Simulation summary

| crystal | case | functional | remark | VBO vs. wurtzite phase, anion-site alignment [eV] | ΔCBM vs. wurtzite, anion alignment [eV] |
|---|---|---|---|---|---|
| zinc blende AlN with Nd on 25% of the cation sites | stress-free, one quasi-random Al36Nd12N48 cell | HSE06 on r2SCAN+rVV10 geometries | not checked against measurements; 4f levels left out | -0.07 | -0.02 |
| Zn/Hf co-doped rocksalt GaN with 16.7% Zn and 16.7% Hf on the cation sites | 0 GPa, Ga$_{32}$Zn$_8$Hf$_8$N$_{48}$ quasirandom supercell, single configuration | HSE06 on r2SCAN+rVV10 geometries | not checked against measurements | -0.01 | 0.05 |
| rock salt GaN with Nd on 4.17% of the cation sites | stress-free, one quasi-random Ga46Nd2N48 cell | HSE06 on r2SCAN+rVV10 geometries | not checked against measurements; 4f levels left out | 0.29 | -1.20 |
| zincblende Ga$_{0.75}$Sc$_{0.25}$N with 2.08% B cation substitution | 0 GPa, Ga$_{35}$Sc$_{12}$BN$_{48}$ quasirandom supercell, single configuration | HSE06 on r2SCAN+rVV10 geometries | not checked against measurements | -0.14 | -0.16 |